When YScAlN3 (P3m1, #156) is calculated with PBEsol, the theoretical density is 4.992 g/cm^3, the average nearest-neighbor distance is 2.210 Å, the length of lattice vector a is 3.180 Å, the lattice parameter c is 7.704 Å and the Al-site bond length averaged over the 6 nearest neighbours is 2.148 Å.
We ran PBEsol on K4BrF3 (Pm-3m, #221) and found that its theoretical density is 2.485 g/cm^3, its average nearest-neighbor distance is 2.904 Å, its length of lattice vector a is 5.808 Å, its average bond length from F to its 6 closest atoms is 2.904 Å and its average bond length from Br to its 6 closest atoms is 2.904 Å.